DFT results

| Crystal | Symmetry | System | Method | Result |
|---|---|---|---|---|
| HfZr2Pt4Bi4 | I-42m | - | PBEsol | average volume per atom 24.1 Å³/atom |
| Y2ZnIn | Fm-3m | - | PET-MAD-S 1.6 (machine-learned potential) | E − E(P4/mmm) 7.78 meV per atom |
| Ag2TiSe3 | Cmc2_1 | on the lattice of Ag2SnSe3 | HSE06 | calculated electronic band gap 1.33 eV |
| MnRuZnGa | F-43m | spins up-up-down-down | WC | electronic DOS in a window of about ±0.4 eV centered on the Fermi energy 0.733 states/eV per atom; largest local spin magnetic moment μ_spin 3.006 μB; energy relative to the ferromagnetically initialized state 228.1 meV per Mn atom |